r2SCAN meta-GGA gives O at the asymmetric 82° grain boundary (-1 3 -2)/(-1 0 1) in C54 TiSi2 (lowest arrangement found, 4.97 solute atoms per nm², with a the shortest axis and c the longest) (remark: not checked against measurements; the solute changed the boundary's structure; a lower structure may exist) a segregation energy from its most stable site in bulk TiSi2 (negative if bound) (mean per solute atom) of -2.07 eV.